First-principles data

According to PBEsol, hexagonal diamond Sn has an elastic stiffness constant C44 of 18.80 GPa. According to PET-MAD-S 1.6 (machine-learned potential), zinc-blende BeSe (space group F-43m) has an atomic volume of 17.2 Å³/atom.